Simulation summary

crystal	symmetry	system	theory	DOS within ~0.2 eV of EF [states/eV per atom]
magnesium lanthanum iridium silicide MgLaIrSi₂	#119	(1 0 0) slab, 8.2 Å thick layer	r2SCAN	0.620